DFT results

CdMnSe2 (space group Cm) was studied in PET-OMat-S (machine-learned potential), where its volume equals 27.8 Å^3/atom.

Cd2AsH (space group P4/mmm) was studied in PET-OMAD-S (machine-learned potential), where its volume equals 17.8 Å^3/atom.